{"formula": "Ca2ZnMoN4", "sg": "Pmn21", "xc": "r2SCAN meta-GGA", "remark": "signs depend on the cell's orientation", "Pockels tensor component r33 (electronic part) [pm/V]": 0.91, "Pockels tensor component r23 (electronic part) [pm/V]": -0.63, "Pockels tensor component r42 (electronic part) [pm/V]": -0.57, "Pockels tensor component r13 (electronic part) [pm/V]": -0.29, "Pockels tensor component r51 (electronic part) [pm/V]": -0.32}
{"formula": "kappa-Ga₂O₃", "xc": "r2SCAN meta-GGA", "remark": "signs depend on the cell's orientation", "Pockels tensor component r51 (electronic part) [pm/V]": 0.06, "Pockels tensor component r42 (electronic part) [pm/V]": 0.06, "Pockels tensor component r23 (electronic part) [pm/V]": 0.06, "Pockels tensor component r13 (electronic part) [pm/V]": 0.06, "Pockels tensor component r33 (electronic part) [pm/V]": -0.11}
{"formula": "BiO₂₄P₆Ta₃", "sg": "R3, #146", "xc": "r2SCAN meta-GGA", "remark": "signs depend on the cell's orientation", "Pockels tensor component r33 (electronic part) [pm/V]": 0.41, "Pockels tensor component r11 (electronic part) [pm/V]": 0.27, "Pockels tensor component r13 (electronic part) [pm/V]": -0.16, "Pockels tensor component r41 (electronic part) [pm/V]": 0.00, "Pockels tensor component r51 (electronic part) [pm/V]": -0.17, "Pockels tensor component r22 (electronic part) [pm/V]": -0.17}
{"formula": "OZn", "sg": "P6₃mc, #186", "xc": "r2SCAN meta-GGA", "remark": "signs depend on the cell's orientation", "Pockels tensor component r33 (electronic part) [pm/V]": 4.83, "Pockels tensor component r13 (electronic part) [pm/V]": -2.14, "Pockels tensor component r51 (electronic part) [pm/V]": -2.13}
{"formula": "Mg₄N₁₂P₆S", "sg": "I4̄3m, #217", "xc": "r2SCAN meta-GGA", "remark": "signs depend on the cell's orientation", "Pockels tensor component r41 (electronic part) [pm/V]": -0.76}
{"formula": "LiO₅TeV", "sg": "P2₁2₁2₁, #19", "xc": "r2SCAN meta-GGA", "remark": "signs depend on the cell's orientation", "Pockels tensor component r41 (electronic part) [pm/V]": -0.61, "Pockels tensor component r52 (electronic part) [pm/V]": -0.56, "Pockels tensor component r63 (electronic part) [pm/V]": -0.64}
{"formula": "Al₂MgSe₄", "sg": "I4̄, #82", "xc": "r²SCAN and r²SCAN+rVV10", "remark": "signs depend on the cell's orientation", "Pockels tensor component r41 (electronic part) [pm/V]": -1.48, "Pockels tensor component r63 (electronic part) [pm/V]": -1.52, "Pockels tensor component r13 (electronic part) [pm/V]": 0.35, "Pockels tensor component r51 (electronic part) [pm/V]": 0.34}
{"formula": "SrZn(AsO4)(OH)", "sg": "P212121", "xc": "r2SCAN meta-GGA", "remark": "signs depend on the cell's orientation", "Pockels tensor component r41 (electronic part) [pm/V]": 0.07, "Pockels tensor component r63 (electronic part) [pm/V]": 0.07, "Pockels tensor component r52 (electronic part) [pm/V]": 0.07}
{"formula": "AlS₆Y₃", "sg": "Cmc2₁, #36", "xc": "r2SCAN meta-GGA", "remark": "signs depend on the cell's orientation", "Pockels tensor component r33 (electronic part) [pm/V]": 0.85, "Pockels tensor component r23 (electronic part) [pm/V]": -0.52, "Pockels tensor component r42 (electronic part) [pm/V]": -0.50, "Pockels tensor component r13 (electronic part) [pm/V]": -0.50, "Pockels tensor component r51 (electronic part) [pm/V]": -0.51}
{"formula": "O₁₄Rb₃V₅", "sg": "P31m, #157", "xc": "r2SCAN meta-GGA", "remark": "signs depend on the cell's orientation", "Pockels tensor component r51 (electronic part) [pm/V]": 3.52, "Pockels tensor component r13 (electronic part) [pm/V]": 2.08, "Pockels tensor component r11 (electronic part) [pm/V]": -0.94, "Pockels tensor component r33 (electronic part) [pm/V]": -0.39}
{"formula": "Ca₂N₄WZn", "sg": "Pmn2₁, #31", "xc": "r2SCAN meta-GGA", "remark": "signs depend on the cell's orientation", "Pockels tensor component r33 (electronic part) [pm/V]": 0.93, "Pockels tensor component r23 (electronic part) [pm/V]": -0.64, "Pockels tensor component r42 (electronic part) [pm/V]": -0.59, "Pockels tensor component r13 (electronic part) [pm/V]": -0.35, "Pockels tensor component r51 (electronic part) [pm/V]": -0.38}
{"formula": "Ba₂Nb₂O₇", "sg": "Cmc2₁, #36", "xc": "r2SCAN meta-GGA", "remark": "signs depend on the cell's orientation", "Pockels tensor component r51 (electronic part) [pm/V]": -0.89, "Pockels tensor component r33 (electronic part) [pm/V]": -1.33, "Pockels tensor component r13 (electronic part) [pm/V]": -0.84, "Pockels tensor component r23 (electronic part) [pm/V]": 0.27, "Pockels tensor component r42 (electronic part) [pm/V]": 0.25}
{"formula": "Y2(CO3)3", "sg": "I213", "xc": "r2SCAN meta-GGA", "remark": "signs depend on the cell's orientation", "Pockels tensor component r41 (electronic part) [pm/V]": -0.44}
{"formula": "GeLi₂S₄Zn", "sg": "Pc, #7", "xc": "r2SCAN meta-GGA", "remark": "signs depend on the cell's orientation", "Pockels tensor component r11 (electronic part) [pm/V]": 2.13, "Pockels tensor component r21 (electronic part) [pm/V]": -1.01, "Pockels tensor component r62 (electronic part) [pm/V]": -1.01, "Pockels tensor component r53 (electronic part) [pm/V]": -0.82, "Pockels tensor component r31 (electronic part) [pm/V]": -0.85, "Pockels tensor component r13 (electronic part) [pm/V]": 0.11}
{"formula": "Mg₂MoN₄Zn", "sg": "I4̄2m, #121", "xc": "r2SCAN meta-GGA", "remark": "signs depend on the cell's orientation", "Pockels tensor component r41 (electronic part) [pm/V]": 1.55, "Pockels tensor component r63 (electronic part) [pm/V]": 1.27}
{"formula": "GeNbO₆Sc", "sg": "P4₂nm, #102", "xc": "r2SCAN meta-GGA", "remark": "signs depend on the cell's orientation", "Pockels tensor component r33 (electronic part) [pm/V]": 1.06, "Pockels tensor component r13 (electronic part) [pm/V]": 0.36, "Pockels tensor component r51 (electronic part) [pm/V]": 0.33}
{"formula": "Cu₃NbS₃Se", "sg": "R3m, #160", "xc": "r2SCAN meta-GGA", "remark": "signs depend on the cell's orientation", "Pockels tensor component r33 (electronic part) [pm/V]": -0.83, "Pockels tensor component r13 (electronic part) [pm/V]": 0.74, "Pockels tensor component r51 (electronic part) [pm/V]": 0.73, "Pockels tensor component r22 (electronic part) [pm/V]": 0.53}
{"formula": "Al₄CdP₄Se", "sg": "R3m, #160", "xc": "r2SCAN meta-GGA", "remark": "signs depend on the cell's orientation", "Pockels tensor component r33 (electronic part) [pm/V]": -1.83, "Pockels tensor component r22 (electronic part) [pm/V]": 1.18, "Pockels tensor component r51 (electronic part) [pm/V]": 0.84, "Pockels tensor component r13 (electronic part) [pm/V]": 0.88}
{"formula": "BiO₆Sr₂V", "sg": "Cmc2₁, #36", "xc": "r2SCAN meta-GGA", "remark": "signs depend on the cell's orientation", "Pockels tensor component r13 (electronic part) [pm/V]": 0.44, "Pockels tensor component r23 (electronic part) [pm/V]": 0.35, "Pockels tensor component r42 (electronic part) [pm/V]": 0.30, "Pockels tensor component r51 (electronic part) [pm/V]": 0.38, "Pockels tensor component r33 (electronic part) [pm/V]": -0.61}
{"formula": "Cu₂GeS₄Sr", "sg": "P3₂21, #154", "xc": "r2SCAN meta-GGA", "remark": "signs depend on the cell's orientation", "Pockels tensor component r11 (electronic part) [pm/V]": 0.25, "Pockels tensor component r41 (electronic part) [pm/V]": 0.00}
{"formula": "InGeNbO6", "sg": "P42nm", "xc": "r2SCAN meta-GGA", "remark": "signs depend on the cell's orientation", "Pockels tensor component r33 (electronic part) [pm/V]": 1.27, "Pockels tensor component r51 (electronic part) [pm/V]": -0.11, "Pockels tensor component r13 (electronic part) [pm/V]": -0.12}
{"formula": "bertrandite Be₄H₂O₉Si₂", "xc": "r2SCAN meta-GGA", "remark": "signs depend on the cell's orientation", "Pockels tensor component r33 (electronic part) [pm/V]": 0.11, "Pockels tensor component r23 (electronic part) [pm/V]": 0.24, "Pockels tensor component r13 (electronic part) [pm/V]": 0.08, "Pockels tensor component r42 (electronic part) [pm/V]": 0.23, "Pockels tensor component r51 (electronic part) [pm/V]": 0.08}
{"formula": "YNiSb", "sg": "F-43m", "xc": "r2SCAN meta-GGA", "remark": "signs depend on the cell's orientation", "Pockels tensor component r41 (electronic part) [pm/V]": 2.84}
{"formula": "B₂CsNbO₆", "sg": "Pmn2₁, #31", "xc": "r2SCAN meta-GGA", "remark": "signs depend on the cell's orientation", "Pockels tensor component r33 (electronic part) [pm/V]": -0.46, "Pockels tensor component r13 (electronic part) [pm/V]": 0.16, "Pockels tensor component r51 (electronic part) [pm/V]": 0.15, "Pockels tensor component r23 (electronic part) [pm/V]": 0.02, "Pockels tensor component r42 (electronic part) [pm/V]": 0.02}